Compound  Symmetry  Functional  Bulk modulus B_0 [GPa]
La3Rh7As4  #12  r²SCAN  140